Calculated properties

Formula	Space group	Case	Method	Calculated band gap E_g [eV]
CrGeSe4	C2/m, #12	-	r2SCAN+rVV10	0.00
HfxZr1−xSiO4 (x = 0.375)	I41/amd, #141	random alloy	HSE06 hybrid DFT	6.59
La3Ir0.75Ta0.25O7	Cmcm, #63	random alloy	HSE06 hybrid DFT	1.76
HfxV1−xO2 (x = 0.938)	P21/c, #14	random alloy	HSE06 hybrid DFT	3.14